Simulation summary

| formula | symmetry | case | method | remark | emission width at 300 K (electron capture at charge 0) [eV] |
|---|---|---|---|---|---|
| rhombohedral ZnInGaO4 | R3m, no. 160 | Cd atom occupying a Ga lattice site | DD-RSH-CAM | a lower state may be missing; this method missed its lab check on levels | 0.64 |